tetragonal Mn2Ni5Sb in I4/mmm by PBEsol+SOC => magnetization M 0.00 μB/atom
rhombohedral Ni2S3 in R-3m, at 4.5 GPa by rev-vdW-DF2 => cell volume per atom 14.1 Å³ per atom
tetragonal B7NP6 in I-4m2, +3% biaxial strain in the (001) plane by r2SCAN-L => calculated bandgap 0.69 eV
TaZrW2C3 in R3m by PET-OMat-S (machine-learned potential) => cell volume per atom 12.4 Å³ per atom
triclinic C18H16N2O4 in P-1, at 3 GPa by r2SCAN+D3(BJ) => maximum distance from H to its first-shell neighbors 1.087 angstrom, relative change in volume ΔV/V0 -13.00 %
tetragonal Ca5Ga4Ge in P4/mmm, on the lattice of Ca5Ga4Sn by hybrid DFT (HSE06) => calculated bandgap 0.00 eV
tetragonal InS in I4/mmm, at 0.5 GPa by hybrid DFT (HSE06) => calculated Eg (direct) 1.824 eV; vs lab value: InS (β, orthorhombic) at ambient pressure: smallest direct gap 2.58 eV
trigonal Hf2S4Se6Sn3 in P3m1, +0.75% biaxial strain in the (0001) plane by PET-OMat-S+D3(BJ) (machine-learned potential) => cell volume per atom 24.2 Å³ per atom
orthorhombic Ca2CuFe2 in Immm by DFT (r2SCAN) (remark: not the ground state) => longitudinal sound velocity vl (polycrystalline) 4.507 km/s, polycrystalline shear wave velocity 2.669 km/s, Debye temperature derived from elastic moduli 320.7 K
Ba4Ni in Pm-3m by DFT-LDA => electronic density of states near the Fermi level (within about 0.2 eV) 0.834 states/eV per atom, GH 9.28 GPa, Young's modulus (Voigt–Reuss–Hill average) 24.31 GPa, elastic constant C11 30.10 GPa, elastic constant C12 16.78 GPa, elastic constant C44 11.60 GPa
hexagonal HgP2 in P63/mmc, +3% biaxial strain in the (0001) plane, other dimensions held by rev-vdW-DF2 => direction-averaged in-plane stress σip (positive for tension) 3.398 GPa
Eu4MgIn3 in R-3m by PET-OMat-S (machine-learned potential) => formation enthalpy -0.42 eV/atom